Q: What does DFT (PBEsol) give for a neutral strontium-on-lanthanum antisite defect in SrLaGaO4 (I4mm, no. 107) (supercell of 35 atoms)?
A: The computed widest gap near the Fermi level is 3.604 eV and the computed gap between filled and empty levels is 0.000 eV.

Q: What does DFT (LDA) give for HfSn2S4Se2 (Cm, no. 8) (remark: doubtful: it includes the strain energy of another functional's geometry)?
A: The energy of formation is -0.79 eV/atom.

Q: What does DFT (PBE) give for the (100) surface of PdNiGeSi (Pmn21, no. 31) (8.4 Å thick layer)?
A: The surface energy is 1.28 J/m2.

Task: estimate the DFT (PBEsol) result for a neutral As interstitial in In4AlP4As (Cm) (30-atom cell, from the pure elements).
Answer: defect formation energy 2.12 eV

Q: What does DFT (LDA) give for a neutral vacant cadmium site in ordered Cd0.5Zn0.5Se (P-4m2, no. 115) (supercell of 32 atoms)?
A: The mean outward shift of the defect site's first shell of neighbours is -0.253 Å and the largest shift of a host atom is 0.271 Å.

Q: What does DFT (PBEsol) give for YInAl2O6 (R32, no. 155) (remark: doubtful: it includes the strain energy of another functional's geometry)?
A: The energy of mixing from YAlO3 and InAlO3 in the R-3c structure is 12.97 meV/atom.

Q: What does DFT (r2SCAN) give for the (001) surface of ZrSi2-type HfSi2 (5.5 Å thick layer)?
A: The work function is 4.36 eV.
As measured, HfSi2 (Cmcm) has a work function of 4.51 eV (298 K).

Task: estimate the DFT (PBEsol) result for zircon-type ScPO4.
Answer: mean electronic relative permittivity 3.840, long-wavelength refractive index (mean over directions) 1.960 and birefringence (extraordinary less ordinary index) 0.140

Q: What does DFT (r2SCAN) give for a neutral vacant tungsten site in WRuN (P4/nmm, no. 129) (supercell of 24 atoms)?
A: The mean outward shift of the defect site's first shell of neighbours is -0.034 Å and the largest shift of a host atom is 0.817 Å.

Q: What does DFT (LDA) give for aluminum substituting for zinc in VZn3 (Pm-3m, no. 221) (1-in-24 replacement)?
A: The substitution energy is -0.53 eV.

Task: estimate the SevenNet-0 (machine-learned potential) result for P substituting for Te in HgZnSeTe (R3m) (1 in 7).
Answer: substitution energy 0.54 eV

Task: estimate the PET-MAD-S 1.6 (machine-learned potential) result for a neutral vacant palladium site (site 1 of 2) in Pd3Cu (I4/mmm, no. 139) (Pd-rich limit, 32-atom supercell).
Answer: defect formation energy 1.35 eV

Q: What does PBE+D3(BJ) give for a sheet of HfPtSSe3 (Pm, no. 6) (thickness of 2 layers) (remark: doubtful)?
A: The mean electron mass is 0.52 m_e.

Task: estimate the DFT (r2SCAN) result for the (110) surface of thortveitite-type Cu2P2O7 (15.6 Å thick layer) (remark: doubtful: it includes the strain energy of another functional's geometry).
Answer: surface energy 0.55 J/m2

Task: estimate the DFT (PBEsol) result for ordered Sn0.5Ge0.5O2 (Pmn21, no. 31).
Answer: lattice constant a 3.066 Å, lattice constant b 9.231 Å and lattice constant c 4.576 Å

Q: What does PBE+D3(BJ) give for a sheet of WSSe (R3m) (4 layers)?
A: The cleavage energy is 0.67 J/m2.